VO2F·H2O [P21]
functional: r²SCAN+rVV10
compression modulus: 37 GPa